Simulation summary

Calculations on the etch step (*O)2SiF2 + CF3(g) → (*O)SiF2(CF3) + *O• (CF3• breaking the Si-O back bond, from the Si side) on α-quartz SiO2(0001) carrying 9.7 F per nm² (1.44 nm² surface cell) with ωB97M-V//r²SCAN+rVV10 with a CCSD(T) cluster correction (remark: not checked against measurements) yield a pre-reaction adsorption energy, negative for a bound state of -0.15 eV and an energy of the product relative to the separated reactants of 2.62 eV. With RPBE//r²SCAN+rVV10, we obtain for the etch step (*N)3SiF + Cl(g) → (*N)2SiClF + *N• (Cl• breaking the Si-N back bond, from the Si side) on amorphous Si3N4 with 4.3 F and 4.3 NH per nm² (at a site with one Si that starts bonded to F at 1.58, N at 1.73, N at 1.77 and N at 1.80 Å, whose 1.80 Å bond breaks, 1.16 nm² cell) (remark: not checked against measurements; one patch of a glass that a learned potential made; one site of one small amorphous model; the surface is metastable, as it has a lower form; without the halogen atom's spin-orbit coupling) a pre-reaction adsorption energy (negative = favorable) of -0.10 eV. Calculations on the etch step (*Ge)(*Si)GeF2 + HF(g) → (*Ge)GeF3 + *SiH (HF breaking the Ge-Si back bond; once the site has reacted with 1 F2) on Si0.5Ge0.5(100)-(2×1), with one F on each dimer atom (at the Ge that starts bonded to F at 1.72, F at 1.78, Si at 2.40 and Ge at 2.43 Å, whose 2.40 Å bond breaks, 1.22 nm² cell) with HSE06-D3(BJ)//r²SCAN+rVV10 with a ωB97M-V cluster correction (remark: not checked against measurements; one random arrangement of the alloy) yield a pre-reaction adsorption energy (negative = favorable) of -0.47 eV and an energy change on forming the product from the separated reactants of -0.21 eV. Calculations on the reaction H2(g) + CH3* → H* + CH4(g) (exchange with a surface group; the molecule's H atom bonds to the surface group's C atom, and the rest of the molecule stays on the surface) at a surface Ga atom on otherwise clean GaAs(111)A-2x2 (As-H at a neighbouring site, 1.66 nm² periodic surface cell) with RPBE//r²SCAN+rVV10 (remark: not checked against measurements) yield an adsorption energy prior to reaction, negative for binding of 0.04 eV, a reaction energy from separated reactants to separated products of -0.46 eV, a reaction energy excluding product desorption (separated reactants to adsorbed products) of -0.39 eV and an energy required to desorb the gaseous product of -0.08 eV. Calculations on the ligand transfer F* + AlCl(CH3)2 → Cl* + AlF(CH3)2, which hands Cl to the added Zr atom (originally bonded to 6 F) on β-ZrF4(100) bearing one additional ZrF4 unit (1.54 nm² surface cell) with HSE06-D3(BJ)//r²SCAN+rVV10 (remark: not checked against measurements) yield a pre-reaction adsorption energy, negative for a bound state of -1.64 eV, a reaction energy from the separated reactants to the separated products of 0.16 eV, an E(adsorbed products) − E(separated reactants) of -1.73 eV and an E_des(product) of 1.89 eV. With HSE06-D3(BJ)//r²SCAN+rVV10 with a ωB97M-V cluster correction, we obtain for the etch step (*Si)3SiCl + NH3(g) → (*Si)3Si(NH2) + HCl(g) (NH3 replacing Cl) on Cl-terminated Si(111) (one Cl per surface Si atom) (1.15 nm² surface cell) (remark: not checked against measurements) a pre-reaction adsorption energy (negative = favorable) of -0.12 eV, a reaction energy from separated reactants to separated products of 0.40 eV, a final-state energy relative to the separated reactants (products still adsorbed) of 0.19 eV and an E_des of the gaseous product of 0.21 eV. With RPBE//r²SCAN+rVV10, we obtain for the etch step (*Ge)2(*GeH)GeCl + HCl(g) → (*Ge)(*GeH)GeCl2 + *GeH (HCl breaking the Ge-Ge back bond) on (2×1)-reconstructed Ge(100) surface with each dimer atom capped by a single H (1.28 nm² surface cell) (remark: not checked against measurements) a pre-reaction adsorption energy (negative = favorable) of 0.12 eV and an energy change on forming the product from the separated reactants of 0.62 eV. With rev-vdW-DF2//r²SCAN+rVV10, we obtain for the reaction H2(g) + CH3* → H* + CH4(g) (exchange with a surface group; the molecule's H atom bonds to the surface group's C atom, and the rest of the molecule stays on the surface) at a surface Ga atom on GaP(110), otherwise clean (next to one H-capped P atom, supercell area 1.25 nm²) (remark: not checked against measurements; a state may be no true minimum) an adsorption energy prior to reaction (negative values indicate binding) of -0.08 eV. Calculations on the reaction Zn(C2H5)2(g) + NH2* → NH(ZnC2H5)* + C2H6(g) (exchange with a surface group; the two bonds swap partners) at a surface Ga atom on GaN(0001) surface with spectator H adatoms away from the reaction site (75% H coverage of the top-layer atoms, H bonded to a neighbouring Ga, lateral cell area 1.05 nm²) with RPBE//r²SCAN+rVV10 (remark: not checked against measurements; the surface rearranged as it relaxed) yield an adsorption energy prior to reaction, negative for binding of 0.56 eV, a reaction energy from separated reactants to separated products of -0.36 eV, a reaction energy excluding product desorption (separated reactants to adsorbed products) of 0.00 eV and an energy required to desorb the gaseous product of -0.36 eV. Calculations on the ligand transfer F* + Ga(CH3)3 → CH3* + GaF(CH3)2, which hands CH3 to a top Al atom (originally bonded to 2 O and 2 F) on fluorinated α-Al2O3(0001) with 10.2×10¹⁴ F/cm² (1.37 nm² surface cell) with r²SCAN+rVV10 (remark: not checked against measurements; a ligand has nearly transferred in the adsorbed state; the starting site has a lower form) yield a pre-reaction adsorption energy, negative for a bound state of -1.06 eV. Calculations on the reaction Ru(dmbd)(CO)3 → Ru(dmbd)(CO)2* + CO* (dissociative adsorption; dmbd = 2,3-dimethylbutadiene) on clean Al(111) (1.10 nm² surface cell) with r²SCAN+rVV10 (remark: not checked against measurements; a bond of the adsorbed molecule has already changed) yield an adsorption energy prior to reaction, negative for binding of -0.41 eV. Calculations on the reaction MoCl5 → MoCl4* + Cl* (dissociative adsorption) on bare Pt(111) (1.07 nm² cell) with RPBE//r²SCAN+rVV10 (remark: not checked against measurements; its electronic state is in doubt) yield an adsorption energy prior to reaction, negative for binding of -0.42 eV and an E(product) − E(separated reactants) of -0.41 eV. Calculations on the reaction O-H* + Y(MeCp)3 → O-Y(MeCp)2* + MeCpH (first ligand exchange) on hydroxylated bixbyite Y2O3(111) (3.1 bridging OH nm⁻²) (1.94 nm² surface cell) with r²SCAN+rVV10 (remark: not checked against measurements) yield an adsorption energy prior to reaction, negative for binding of -1.63 eV, a reaction energy from separated reactants to separated products of -0.14 eV, a reaction energy from separated reactants to separated products, best site found of -0.99 eV, a reaction energy excluding product desorption (separated reactants to adsorbed products) of -1.11 eV and an energy required to desorb the gaseous product of 0.97 eV. Calculations on the etch step *GaF + HF(g) → *GaF-F + H (on 1 O), where F is shared with In (HF splitting its H-F bond; once the site has reacted with 1 HF) on bare amorphous InGaZnO4 (at a site with one Ga that starts bonded to O at 1.87, O at 1.89, O at 1.90, O at 1.94 and F at 2.20 Å, 1.16 nm² cell) with RPBE//r²SCAN+rVV10 (remark: not checked against measurements; one patch of a glass that a learned potential made; the reference surface relaxed to a lower form) yield a pre-reaction adsorption energy (negative = favorable) of -0.36 eV.